Simulation summary

- NiSi2 in Fm-3m, #225, V_Ni–F complex, F with 2 NN Si, one host atom moved: Si_Si → Si_Ni: r²SCAN+rVV10 on rescaled r²SCAN geometries (remark: not checked against measurements) ZPE-uncorrected E_bind(F_i–vacancy) with attraction taken as positive 0.78 eV, zero-point-corrected vacancy binding energy E_bind of interstitial F (ZPE from r2SCAN, positive when binding is favorable) 0.77 eV
- HfC in Fm-3m, #225, V_C–F complex, F in 6-fold Hf coordination: PBEsol on rescaled r²SCAN geometries (remark: not checked against measurements) ZPE-uncorrected E_bind(F_i–vacancy) with attraction taken as positive 4.53 eV, zero-point-corrected vacancy binding energy E_bind of interstitial F (ZPE from r2SCAN, positive when binding is favorable) 4.54 eV
- TiC in Fm-3m, #225, V_Ti–F complex, F adjacent to 5 Ti and 2 C, with off-site displacement of host C: PBEsol on rescaled r²SCAN geometries (remark: not checked against measurements; the lone vacancy reconstructs, with host C displaced off the lattice sites) ZPE-uncorrected E_bind(F_i–vacancy) with attraction taken as positive 3.51 eV, zero-point-corrected vacancy binding energy E_bind of interstitial F (ZPE from r2SCAN, positive when binding is favorable) 3.51 eV
- RuO2 in P42/mnm, F trapped at a vacancy of Ru, F next to 2 Ru and 2 O, host O displaced off the lattice sites: RPBE on rescaled r²SCAN geometries (remark: not checked against measurements; run without spin, though r2SCAN would give the crystal moments) ZPE-uncorrected E_bind(F_i–vacancy) with attraction taken as positive 1.96 eV, zero-point-corrected vacancy binding energy E_bind of interstitial F (ZPE from r2SCAN, positive when binding is favorable) 1.98 eV
- HfB2 in P6/mmm, #191, V_B–F complex, F coordination: 3 Hf + 4 B: DFT-r2SCAN (remark: not checked against measurements) ZPE-uncorrected E_bind(F_i–vacancy) with attraction taken as positive 3.24 eV, ZPE-corrected binding energy of interstitial fluorine to the vacancy (positive for attraction) 3.25 eV